Calculated properties

hybrid DFT (HSE06) gives orthorhombic Ba2Sb2O7 (space group Imma) (cell parameters taken from Sr2Sb2O7) an average nearest-neighbor distance ⟨d_NN⟩ of 2.030 Å and a mean bond length between the Ba site and its 8 nearest neighbours of 2.668 Å. DFT (r2SCAN) predicts that tetragonal Sc2ZnIn (space group P4/mmm) (sheared by +6.75% between the [100] and [001] axes) has an average nearest-neighbor distance ⟨d_NN⟩ of 2.869 Å, a minimum first-shell coordination distance d_min of Zn of 2.824 Å and a distance from Zn to its farthest first-shell neighbor of 2.964 Å. hybrid DFT (HSE06) predicts that tetragonal BAl4As4Sb (space group I-4m2) (sheared by +3% between the [100] and [001] axes) has an average nearest-neighbor distance ⟨d_NN⟩ of 2.389 Å, a minimum first-shell coordination distance d_min of B of 2.231 Å and a distance from B to its farthest first-shell neighbor of 2.288 Å. r²SCAN+D3(BJ) gives Ti2GeAsTe2 (space group P-4m2) (on the lattice of Ti2SiAsTe2) an average nearest-neighbor distance ⟨d_NN⟩ of 2.685 Å and a mean bond length between the Ge site and its 8 nearest neighbours of 2.601 Å. DFT (r2SCAN) gives hexagonal ZrCuAl (space group P63/mmc) (cell parameters taken from TiCuAl) an average nearest-neighbor distance ⟨d_NN⟩ of 2.562 Å and a mean bond length between the Zr site and its 14 nearest neighbours of 2.819 Å. DFT (r2SCAN) gives rhombohedral SrNiAuCd (space group R3m) (under biaxial strain of +4.5% in the (11-20) plane, other dimensions fixed) an average nearest-neighbor distance ⟨d_NN⟩ of 2.761 Å, a minimum first-shell coordination distance d_min of Sr of 2.989 Å and a distance from Sr to its farthest first-shell neighbor of 3.777 Å. DFT (r2SCAN) gives monoclinic Mg2CdSc6In3 (space group C2/m) (under biaxial strain of +2.4% in the (100) plane, other dimensions fixed) an average nearest-neighbor distance ⟨d_NN⟩ of 3.136 Å, a minimum first-shell coordination distance d_min of Cd of 3.142 Å and a distance from Cd to its farthest first-shell neighbor of 3.375 Å. DFT (r2SCAN) predicts that hexagonal Nb2Ga (space group P-62m) (cell parameters taken from Nb2Si) has an average nearest-neighbor distance ⟨d_NN⟩ of 2.637 Å and an average first-shell bond length around the Ga site of 2.678 Å.